Calculated properties

Formula & System & Theory & Remark & Result \\
\hline
SiHN(CH₃)₂ on Si-terminated NiSi₂(111) & - & r2SCAN+rVV10//rev-vdW-DF2 & the same calculation in rev-vdW-DF2 missed its lab check & formation energy (against CH4(g), NH3(g), SiH4(g) and H2(g)) 0.81 eV \\
nitrogen substituting for oxygen in amorphous indium gallium zinc oxide (In:Ga:Zn = 1:4:1) & at an O site originally bonded to Ga at 1.81 Å, Ga at 1.91 Å, In at 2.12 Å, Fermi level at the conduction band minimum, against ½N2 and ½O2 & r2SCAN & a learned potential made the glass; not checked against measurements, and a related check on crystals missed; a single hole may be bound too weakly; one site in one model & formation energy (charge 0) 4.61 eV \\
F_O defect in a-Ga-Zn-O (Ga/Zn = 5/1) & at an O site originally bonded to Ga at 1.79 Å, Ga at 1.88 Å, Ga at 1.91 Å, Fermi level at the conduction band minimum, against ½F2 and ½O2 & HSE06 (relaxed in HSE06) & a learned potential made the glass; not checked against measurements; one site in one model & formation energy (charge +1) 1.03 eV; formation energy (charge -1) -0.37 eV \\
adsorbed cyclo[C(CH₂)CCHCHCH] on the Si-terminated PtSi(011) surface (axes b < a < c) & - & r2SCAN+rVV10//rev-vdW-DF2 & the same calculation in rev-vdW-DF2 missed its lab check & formation energy (against CH4(g) and H2(g)) 6.77 eV \\
Cu(CF3C(O)CC(CF3)O)(cod) adsorbed on Cu(111) & cod: 1,5-cyclooctadiene & r2SCAN+rVV10//rev-vdW-DF2 & the same calculation in rev-vdW-DF2 missed its lab check; some starts fell apart, so it may be short-lived & formation energy (against Cu(s), CH4(g), H2O(g), HF(g) and H2(g)) 18.63 eV \\
adsorbed CH₃CO on Ni(111) & - & rev-vdW-DF2 & this method missed its lab check & formation energy (against CH4(g), H2O(g) and H2(g)) 1.72 eV \\
adsorbed CH₃C(C)C(CH)CH₃ on Ru(0001) & - & optB88-vdW//rev-vdW-DF2 & the same calculation in rev-vdW-DF2 missed its lab check & formation energy (against CH4(g) and H2(g)) 3.98 eV \\
Cl on O's site in amorphous InGaZnO4 (cooled at 3 K/ps) & at an O site originally bonded to Ga at 1.84 Å, In at 2.06 Å, In at 2.12 Å, Fermi level at the conduction band minimum, against ½Cl2 and ½O2 & DD-PBE0 & a learned potential made the glass; not checked against measurements; one site in one model & formation energy (charge +1) 2.75 eV \\